First-principles data

Pd adatom on a free-standing 1T-TiS$_{2}$ monolayer with a nearest-neighbour S divacancy across the layer, one vacancy in the top and one in the bottom face, at the site with the largest binding energy by r²SCAN+rVV10 (remark: the spin state depends on the k-mesh) -> Hirshfeld spin moment of Pd 0.00 Bohr magnetons, net spin magnetization 1.76 Bohr magnetons